DFT results

RhCp(CO)2 adsorbed on Si-terminated MnP-type RhSi(011) (axes b < a < c); rev-vdW-DF2 (remark: some starts fell apart, so it may be short-lived); shortest Rh-Si distance (adsorbate Rh, surface Si) 2.37 Å; shortest bond from adsorbate Rh to surface Rh 2.83 Å; shortest C-Rh distance (adsorbate C, surface Rh) 2.03 Å; d_max(Rh-C) within the adsorbate 2.33 Å; longest carbon-carbon bond length in the adsorbate 1.44 Å; d_max(C-O) within the adsorbate 1.19 Å